[DFT-HSE06] Cs2AgSbF6 in Fm-3m, #225: theoretical density = 4.959 g/cc, mean nearest-neighbor separation = 2.443 Å, lattice constant a = 9.346 Å, mean bond length between the Ag site and its 6 nearest neighbours = 2.483 Å
[DFT-r2SCAN] YSc2Hf3N6 in C2/m, +1% biaxial strain in the (010) plane: lattice constant a = 5.643 Å, length of lattice vector b = 9.628 Å, unit-cell parameter c = 5.674 Å, theoretical density = 9.114 g/cc, mean nearest-neighbor separation = 2.243 Å, minimum first-shell distance around N = 2.204 Å
[PBEsol+D3(BJ)] C25H23NS in C2: theoretical Eg^dir = 1.947 eV
[SevenNet-0 (machine-learned potential)] Sr8Ir4CoCu3 in R3m, #160: formation enthalpy = -0.16 eV atom⁻¹